Computed values

[CHGNet 0.3.0 (machine-learned potential)] trigonal AlGaN2 (P3m1, #156), (0001) in-plane biaxial strain of +4.5%, no out-of-plane cell relaxation: E(ε) − E(0) = 54.34 meV/atom, mean in-plane normal stress in the tension-positive convention = 15.84 GPa
[MACE-MPA-0 (machine-learned potential)] monoclinic RuHfSr2O6 (C2/m, #12), biaxial ε∥ = +1%, (100) plane: E(ε) − E(0) = 2.543 meV/atom, mean in-plane normal stress in the tension-positive convention = 3.035 GPa